Relaxed structures from a DFT study of the reaction Si2H6* → SiH3SiH2* + H* on Ir(211) precovered with 12.8 F per nm²

They can include metastable forms and reference structures, such as a clean host or a free molecule. Learned potentials proposed many of the starting structures, and made any amorphous part.

A slab (F14Ir72), relaxed in rev-vdW-DF2 with the first 36 atoms held:
86
Lattice="10.5678 0 0 -2.1136 10.3543 0 0 0 27.5" pbc="T T F"
Ir 9.511 0.863 6
Ir 7.397 2.589 6
Ir 5.284 4.314 6
Ir 3.17 6.04 6
Ir 1.057 7.766 6
Ir -1.057 9.492 6
Ir 3.523 0 6.788
Ir 1.409 1.726 6.788
Ir -0.705 3.451 6.788
Ir 7.75 5.177 6.788
Ir 5.636 6.903 6.788
Ir 3.523 8.629 6.788
Ir 5.988 0.863 7.575
Ir 3.875 2.589 7.575
Ir 1.761 4.314 7.575
Ir -0.352 6.04 7.575
Ir 8.102 7.766 7.575
Ir 5.988 9.492 7.575
Ir 0 0 8.363
Ir 8.454 1.726 8.363
Ir 6.341 3.451 8.363
Ir 4.227 5.177 8.363
Ir 2.114 6.903 8.363
Ir 0 8.629 8.363
Ir 2.466 0.863 9.151
Ir 0.352 2.589 9.151
Ir 8.806 4.314 9.151
Ir 6.693 6.04 9.151
Ir 4.579 7.766 9.151
Ir 2.466 9.492 9.151
Ir 7.045 0 9.938
Ir 4.932 1.726 9.938
Ir 2.818 3.451 9.938
Ir 0.705 5.177 9.938
Ir -1.409 6.903 9.938
Ir 7.045 8.629 9.938
Ir 9.503 0.845 10.682
Ir 7.369 2.58 10.702
Ir 5.258 4.29 10.739
Ir 3.151 6.014 10.733
Ir 1.038 7.736 10.734
Ir -1.058 9.463 10.71
Ir 9.846 3.426 11.438
Ir 1.402 1.692 11.477
Ir 7.722 5.17 11.476
Ir 5.622 6.898 11.505
Ir 3.517 8.621 11.505
Ir 1.398 10.339 11.507
Ir 5.982 0.868 12.303
Ir 1.757 4.317 12.35
Ir -0.322 6.037 12.346
Ir 8.114 7.757 12.31
Ir 5.994 9.497 12.326
Ir 3.85 2.596 12.363
Ir 8.452 1.716 13.048
Ir 8.432 10.348 13.031
Ir 6.384 3.493 13.062
Ir 4.271 5.231 13.062
Ir 2.172 6.959 13.061
Ir 0.035 8.677 13.057
Ir 0.29 2.547 13.742
Ir 8.818 4.254 13.732
Ir 2.416 0.865 13.803
Ir 6.721 6.06 13.788
Ir 4.617 7.808 13.797
Ir 2.491 9.53 13.793
Ir 7.064 0.098 14.575
Ir 4.877 1.636 14.61
Ir 2.642 3.306 14.625
Ir 0.547 4.971 14.63
Ir 9.07 6.752 14.594
Ir 7.138 8.659 14.579
F 3.953 4.88 15.088
F 1.855 6.56 15.076
F -0.197 8.291 15.1
F 6.213 3.168 15.15
F 1.918 0.437 15.627
F 6.381 5.665 15.643
F 2.174 9.103 15.636
F 4.379 7.518 15.681
F 6.539 10.155 15.915
F 6.052 0.69 16.231
F 3.758 2.406 16.184
F -0.592 5.79 16.23
F 7.946 7.791 16.217
F 1.54 4.054 16.26
